DFT results

Cu2MgSiTe3S [Cm], carriers: electrons by a thermal average over PBEsol's bands (fitted to HSE06's, with spin-orbit coupling) => electron conductivity effective mass (HSE06) 0.335 m₀